First-principles data

crystal & method & binding energy between the layers [meV/Å²] & separation between the two sheets [Å] & interfacial dipole [eV] \\
\hline
WTeSe/Mo0.75W0.25Se2 vdW heterojunction & r²SCAN+rVV10 & 17.4 & 3.52 & -0.00164 \\
LaOI/BiITe vdW heterojunction & r²SCAN+rVV10 & 10.2 & 3.80 & -0.0682 \\
Mo0.5W0.5Se2/HfSe2 vdW heterojunction & r²SCAN+rVV10 & 15.7 & 3.50 & -0.0544 \\
SrFI on PtSSe & r²SCAN+rVV10 & 10.8 & 3.72 & -0.109 \\
HfNCl/GaSe vdW heterojunction & r²SCAN+rVV10 & 12.4 & 3.53 & -0.0537 \\
InOBr/ZrSeS vdW heterojunction & r²SCAN+rVV10 & 10.8 & 3.35 & -0.0471 \\
ZrSSe/PtTeSe vdW heterojunction & r²SCAN+rVV10 & 14.5 & 3.37 & 0.0422 \\
ZrSe3/MoS2 vdW heterojunction & r²SCAN+rVV10 & 17.2 & 3.46 & -0.116 \\
WSeS/MoS2 vdW heterojunction & r²SCAN+rVV10 & 17.7 & 3.39 & -0.0195 \\
PbI2/Mo0.25W0.75Se2 vdW heterojunction & r²SCAN+rVV10 & 11.9 & 3.63 & -0.0477 \\
WTeSe on WSTe & r²SCAN+rVV10 & 18.1 & 3.73 & 0.100 \\
HfS3/HfSSe vdW heterojunction & r²SCAN+rVV10 & 15.3 & 3.41 & -0.0826 \\
CdCl2/PdS2 vdW heterojunction & r²SCAN+rVV10 & 11.1 & 3.29 & -0.0625 \\
CdI2 on BiTeCl & r²SCAN+rVV10 & 8.82 & 3.50 & -0.0168 \\
phosphorene on PtSe2 & r²SCAN+rVV10 & 18.4 & 3.38 & -0.0383 \\
Cu2WS4/HfS2 vdW heterojunction & r²SCAN+rVV10 & 12.4 & 3.25 & -0.0457 \\